{"formula": "IrO2", "sg": "P42/mnm", "case": "P migration by the interstitial mechanism, at the highest saddle for diffusion in three dimensions, P next to 3 O", "xc": "DFT (r2SCAN)", "minimum P-O distance [Å]": 1.55, "distance from P to the nearest ideal O lattice site [Å]": 1.51, "jump length λ of the phosphorus atom [Å]": 1.65}